DFT results

Cs₃SbBr₆ (#225); r²SCAN+rVV10; nuclear quadrupole coupling constant (NQCC) of ¹²¹Sb 0.00 mm/s
Gd₂SbO₄Br (#123); r²SCAN+rVV10; nuclear quadrupole coupling constant (NQCC) of ¹²¹Sb 0.76 mm/s
Li₃SbBr₆ (#12); r²SCAN+rVV10; nuclear quadrupole coupling constant (NQCC) of ¹²¹Sb 0.30 mm/s
BaSbO₃ (#225); r²SCAN+rVV10; nuclear quadrupole coupling constant (NQCC) of ¹²¹Sb 0.00 mm/s
antimony orthophosphate (#11); r²SCAN+rVV10; nuclear quadrupole coupling constant (NQCC) of ¹²¹Sb 15.24 mm/s